r²SCAN+SOC run on Zr2Ir3Cd2 [R-3m] finished: DOS near E_F (about ±0.2 eV) = 0.459 states/eV per atom
HSE06 run on MoCrN [P4/nmm] finished: DOS near E_F (about ±0.2 eV) = 0.337 states/eV per atom, arithmetic mean of the Voigt and Reuss shear moduli = 153.5 GPa, Young's modulus (Voigt–Reuss–Hill average) = 400.5 GPa, elastic tensor component C11 = 622.5 GPa, elastic tensor component C12 = 323.1 GPa, elastic tensor component C13 = 148.7 GPa
r2SCAN run on TaWMoP3 [R3] finished: DOS near E_F (about ±0.2 eV) = 0.478 states/eV per atom, isotropically averaged Drude plasma energy = 4.884 eV, in-plane Drude plasma frequency = 4.231 eV, intraband plasma energy for polarisation parallel to the c axis = 5.979 eV, ⟨ρλ⟩ (orientational average) = 11.34 10⁻¹⁶ Ω m², product of resistivity and electron mean free path in the ab plane = 13.72 10⁻¹⁶ Ω m²
vdW-DF-cx run on W2RhCu [I4/mmm] finished: DOS near E_F (about ±0.2 eV) = 1.060 states/eV per atom, Fermi-surface average of v_F = 3.451 10⁵ m/s